DFT results

- SiSn (space group P6₃mc): GFN1-xTB (tight binding) (remark: without LO-TO splitting) highest-frequency Γ mode without LO–TO splitting 361 cm-1
- Li₃PbGaTe₄ (space group P-43m): PW91 E_form -0.53 eV/atom
- NbMoN₂ (space group P-3m1): WC electronic DOS in a window of about ±0.2 eV centered on the Fermi energy 0.395 states/eV per atom, average v_F 6.073 10⁵ m/s
- rocksalt silver monochloride, +1% (001) biaxial strain, out-of-plane dimension fixed: DFT (LDA) lowest optical phonon frequency at Γ (imaginary shown as negative) 116.6 cm-1, direction-averaged optical dielectric constant 5.779, long-wavelength index of refraction (isotropic average) 2.404, refractive index difference n_e − n_o 0.017 [observed: unstrained AgCl (Fm-3m): electronic permittivity = 3.97 (low temperature), refractive index = 2]
- chromium(III) oxide chloride, nanosheet: DFT-PBEsol ionization potential (IP) 5.53 eV
- Hf2ZrTi2S10, sheet: DFT-PBEsol orientationally averaged effective hole mass (harmonic average) 0.194 m₀
- Ga3P2As (space group I-4m2): DFT (LDA) average volume per atom 20.5 Å³ per atom
- NiTi₂S₂Se₂ (space group Cm): PET-OMat-S (machine-learned potential) compression modulus 80 GPa
- Pb₂ZrSnO₆ (space group Amm2), at 3 GPa: PET-OMat-S (machine-learned potential) average volume per atom 14.3 Å³ per atom
- MgLa6Al (space group P4/mmm): DFT-PBEsol (remark: without LO-TO splitting) highest-frequency Γ mode without LO–TO splitting 188 cm-1
- HfVZr₂S₈ (space group C2/m): DFT-PBE average of the 6 shortest interatomic distances from the V site 2.418 Å
- SrSnO3 (space group Pm-3m), on the lattice of BaSnO3: MACE-MPA-0 (machine-learned potential) compression modulus 106 GPa
- Sc2Zn2CP2 (space group P-6m2), -3.6% biaxial strain in the (0001) plane, other dimensions held: DFT-PBE DOS at the Fermi level 0.188 states/eV per atom, strain-induced change in total energy 36.30 meV per atom, half-trace of the in-plane stress tensor (compression negative) -10.16 GPa
- NaSb (space group P4/mmm): PET-MAD-S 1.6 (machine-learned potential) (remark: without LO-TO splitting) highest-frequency Γ mode without LO–TO splitting 184 cm-1
- SnPtS₄, nanosheet: WC ionization potential (IP) 6.08 eV
- MgO (space group R-3m), +1.5% biaxial strain in the (0001) plane, other dimensions held: DFT-PBE (remark: doubtful) orientationally averaged effective hole mass (harmonic average) 1.327 m₀